We ran r²SCAN on an O atom (bonded to 3 In and 1 Zn; 3.96 Å from the defect) at interstitial H (charge -1; as a hydroxyl; nearest metals Ga at 2.4 Å, In at 2.5 Å, In at 2.8 Å, In at 3.2 Å and Zn at 3.3 Å) in non-crystalline InGaZnO4 formed by cooling at 3 kelvin per picosecond (remark: not checked against measurements; a learned potential made the glass; it may ionize in a larger cell; metals trap two of the electrons, and in HSE06 such forms are almost never as stable as charge +1; includes a lasting rearrangement of the glass; without the cell's charged background, about 0.2 eV higher per unit of positive charge; with the core hole its sign may differ) and found that its O 1s binding energy shift in the initial-state approximation, relative to the O mean in the pristine film is -0.31 eV and its change in the atom's initial-state O 1s binding energy on introducing the defect is -0.11 eV.